SrCa5SSe3Te2 in Cm | DFT (PBEsol) | Ca6SSe3Te2–Sr6SSe3Te2 mixing energy (C2/m endmembers as reference) 13.29 meV atom⁻¹